{"compound": "RhMgSi2 (010)", "space_group": "#63", "system": "film 4.5 angstroms in thickness", "method": "LDA", "near-Fermi-level density of states (DOS, window half-width ≈ 0.2 eV) [states/eV per atom]": 0.755}
{"compound": "CuPt2Co2", "space_group": "#44", "method": "HSE06", "near-Fermi-level density of states (DOS, window half-width ≈ 0.2 eV) [states/eV per atom]": 0.339, "spin polarisation in the vicinity of the Fermi level [%]": -22.71, "maximum atom-resolved spin moment [μB]": 2.332}
{"compound": "Mn2As", "space_group": "F-43m", "system": "(110) surface, 5.8 Å film", "method": "PBEsol+SOC", "remark": "doubtful: the run may have ended in a false, metastable or unconverged electronic or spin state", "near-Fermi-level density of states (DOS, window half-width ≈ 0.2 eV) [states/eV per atom]": 1.141, "maximum atom-resolved spin moment [μB]": 2.631, "max. abs. orbital moment on a single atom [μB]": 0.017}
{"compound": "ZnCo2Y2", "space_group": "#71", "method": "HSE06", "near-Fermi-level density of states (DOS, window half-width ≈ 0.2 eV) [states/eV per atom]": 0.408}
{"compound": "Co3RbO6", "system": "film with its surfaces parallel to the (010) planes, roughly 13 angstroms thick, using the ordered phase's crystallographic axes", "method": "N12", "near-Fermi-level density of states (DOS, window half-width ≈ 0.2 eV) [states/eV per atom]": 0.553, "spin polarisation in the vicinity of the Fermi level [%]": -63.08, "maximum atom-resolved spin moment [μB]": 1.733}
{"compound": "triclinic iridium ditelluride (100)", "system": "film 9.1 angstroms in thickness", "method": "optB88-vdW", "near-Fermi-level density of states (DOS, window half-width ≈ 0.2 eV) [states/eV per atom]": 0.451}
{"compound": "NiTiZr2 (110)", "space_group": "#99", "system": "film 8.7 angstroms in thickness", "method": "r²SCAN", "near-Fermi-level density of states (DOS, window half-width ≈ 0.2 eV) [states/eV per atom]": 1.000}
{"compound": "Ti2Ni", "space_group": "I4/mmm", "method": "HSE06", "near-Fermi-level density of states (DOS, window half-width ≈ 0.2 eV) [states/eV per atom]": 0.521, "Fermi velocity averaged over the Fermi surface [10⁵ m/s]": 5.063}
{"compound": "Co3Ag2Cu2", "space_group": "I4mm", "method": "BLYP", "near-Fermi-level density of states (DOS, window half-width ≈ 0.2 eV) [states/eV per atom]": 0.871, "spin polarisation in the vicinity of the Fermi level [%]": -66.27, "maximum atom-resolved spin moment [μB]": 1.590}
{"compound": "PdAuAg4", "space_group": "C2/m", "system": "(010) surface, 4.1 Å film", "method": "LDA", "remark": "doubtful", "near-Fermi-level density of states (DOS, window half-width ≈ 0.2 eV) [states/eV per atom]": 0.292}
{"compound": "CuPtCo (100)", "space_group": "#107", "system": "film 10.6 angstroms in thickness", "method": "HSE06", "near-Fermi-level density of states (DOS, window half-width ≈ 0.2 eV) [states/eV per atom]": 0.341, "spin polarisation in the vicinity of the Fermi level [%]": -14.02, "maximum atom-resolved spin moment [μB]": 2.352}
{"compound": "Zr3Ag5", "space_group": "P4/mmm", "system": "(110) surface, 9.4 Å film", "method": "PBEsol", "near-Fermi-level density of states (DOS, window half-width ≈ 0.2 eV) [states/eV per atom]": 0.680}